Simulation summary

At the r2SCAN level, Pb substituting for Sb in Zr3Ti3GaSb2 (P-62m) (1 in 6) shows a cell parameter a of 7.273 angstrom, a c of 3.937 angstrom, a mean distance between the dopant and its 9 nearest neighbours of 2.955 angstrom and an atomic volume change ΔΩ/Ω0 of 0.614 %.